Calculated properties

With LDA, we obtain for ordered CaAu5Al0.5Ga0.5 in P-4m2 a theoretical E_gap of 0.00 eV.
Calculations on CrNb3 in C2/m with optB88-vdW yield a D(E) averaged from about 0.2 eV below to about 0.2 eV above EF of 0.983 states/eV per atom and an avg. Fermi velocity vF of 4.300 10⁵ m/s.
Calculations on W2VSnTe8 in P3m1 with r²SCAN+rVV10 (remark: doubtful) yield an atomic volume of 27.7 Å3/atom.
Calculations on IrNaCs2O6 in Fm-3m with MACE-MPA-0 (machine-learned potential) yield a G_VRH of 11.29 GPa, a VRH-averaged elastic modulus E of 31.16 GPa, a stiffness matrix element C11 of 51.65 GPa, a stiffness matrix element C12 of 39.03 GPa, a stiffness matrix element C44 of 16.67 GPa and an isotropic Poisson ratio (VRH) of 0.380.
With SCAN, we obtain for WNbB2 in Amm2 a D(E) averaged from about 0.2 eV below to about 0.2 eV above EF of 0.348 states/eV per atom and an avg. Fermi velocity vF of 6.188 10⁵ m/s.
With PBEsol, we obtain for SnZnAg2S3Te in Cm (strained +1.5% in shear between [100] and [010]) a strain-induced change in total energy of 0.145 meV per atom and a shearing stress of 0.130 GPa.
With PBEsol+DMFT, we obtain for W2MoSe3Te3 in P3m1 a max. long-lived d moment (PM state) of 0.127 μB, a maximum equal-time d-shell moment of 1.816 μB and a quasiparticle mass enhancement 1/Z of 1.051.
Calculations on Cu2Mo in I4/mmm with MACE-MPA-0 (machine-learned potential) yield a G_VRH of 42.85 GPa, a VRH-averaged elastic modulus E of 118.5 GPa, a stiffness matrix element C11 of 250.8 GPa, a stiffness matrix element C12 of 129.9 GPa, a stiffness matrix element C13 of 148.5 GPa and a stiffness matrix element C33 of 183.2 GPa.